Calculations on orthorhombic MgPb$_2$S$_3$ in #71 with MACE-MPA-0 (machine-learned potential) yield a shear modulus (Hill average) of 15.61 GPa, a Young's modulus (Hill average) of 42.65 GPa, a Poisson's ratio (Hill average) of 0.366, a longitudinal speed of sound in a polycrystal of 3.464 km/s, a transverse speed of sound in a polycrystal of 1.594 km/s and an elastic Debye temperature of 185.1 K.
Calculations on SrMgAg in P4/nmm with PET-OMAD-S (machine-learned potential) yield a shear modulus (Hill average) of 14.21 GPa, a Young's modulus (Hill average) of 36.79 GPa, an elastic constant C11 of 44.23 GPa, an elastic constant C12 of 23.79 GPa, an elastic constant C13 of 21.98 GPa and an elastic constant C33 of 44.79 GPa.
With PBEsol, we obtain for rhombohedral CdGaSSb in #160 a shear modulus (Hill average) of 25.03 GPa, a Young's modulus (Hill average) of 65.23 GPa, an elastic constant C11 of 94.96 GPa, an elastic constant C12 of 37.05 GPa, an elastic constant C13 of 31.97 GPa and an elastic constant C33 of 104.6 GPa.
With MACE-MPA-0 (machine-learned potential), we obtain for hexagonal CPTi$_2$ in #194 a shear modulus (Hill average) of 121.2 GPa, a Young's modulus (Hill average) of 301.1 GPa, an elastic constant C11 of 310.0 GPa, an elastic constant C12 of 99.71 GPa, an elastic constant C13 of 148.0 GPa and an elastic constant C33 of 364.8 GPa.
With SevenNet-l3i5 (machine-learned potential), we obtain for tetragonal In$_2$N$_7$Sc$_2$Y$_3$ in #139 (remark: doubtful: the cell is unstable against strain in DFT) a shear modulus (Hill average) of 96.90 GPa, a Young's modulus (Hill average) of 242.0 GPa, an elastic constant C11 of 295.9 GPa, an elastic constant C12 of 86.66 GPa, an elastic constant C13 of 100.6 GPa and an elastic constant C33 of 276.8 GPa.
Calculations on tetragonal As$_2$CuGa$_3$Se$_2$ in #115 with r2SCAN yield a shear modulus (Hill average) of 38.58 GPa, a Young's modulus (Hill average) of 98.05 GPa, an elastic constant C11 of 133.2 GPa, an elastic constant C12 of 27.36 GPa and an elastic constant C13 of 53.66 GPa.
With PET-OMat-S (machine-learned potential), we obtain for hexagonal Rh$_3$Sn$_2$Y in #183 a shear modulus (Hill average) of 61.81 GPa, a Young's modulus (Hill average) of 158.5 GPa, an elastic constant C11 of 198.9 GPa, an elastic constant C12 of 68.34 GPa, an elastic constant C13 of 78.07 GPa and an elastic constant C33 of 253.5 GPa.
Calculations on rhombohedral BaCu$_2$Sn in #166 with SevenNet-0 (machine-learned potential) yield a shear modulus (Hill average) of 17.24 GPa, a Young's modulus (Hill average) of 46.09 GPa, an elastic constant C11 of 87.84 GPa, an elastic constant C12 of 51.10 GPa, an elastic constant C13 of 27.03 GPa and an elastic constant C33 of 57.86 GPa.
With PET-OMat-S (machine-learned potential), we obtain for BaSrZn4 in P6/mmm a shear modulus (Hill average) of 11.21 GPa, a Young's modulus (Hill average) of 29.90 GPa, an elastic constant C11 of 50.49 GPa, an elastic constant C12 of 30.81 GPa, an elastic constant C13 of 18.40 GPa and an elastic constant C33 of 39.95 GPa.
With PET-OMAD-S (machine-learned potential), we obtain for orthorhombic Ag$_2$CdGeS$_2$Se$_2$ in #42 a shear modulus (Hill average) of 14.81 GPa, a Young's modulus (Hill average) of 40.94 GPa, a Poisson's ratio (Hill average) of 0.382, a longitudinal speed of sound in a polycrystal of 3.785 km/s, a transverse speed of sound in a polycrystal of 1.655 km/s and an elastic Debye temperature of 193.2 K.
With PET-MAD-S 1.6+D3(BJ) (machine-learned potential), we obtain for monoclinic C$_2$HgN$_2$Te$_2$ in #14 (remark: doubtful: it relaxed to a cell whose proportions differ from the given one's by over 8%) a shear modulus (Hill average) of 5.51 GPa, a Young's modulus (Hill average) of 14.65 GPa and a Poisson's ratio (Hill average) of 0.331.
With PET-OMat-S (machine-learned potential), we obtain for W3Mo3Al2C4 in P-3m1 a shear modulus (Hill average) of 102.4 GPa, a Young's modulus (Hill average) of 265.6 GPa, an elastic constant C11 of 338.8 GPa, an elastic constant C12 of 126.5 GPa, an elastic constant C13 of 175.8 GPa and an elastic constant C33 of 330.9 GPa.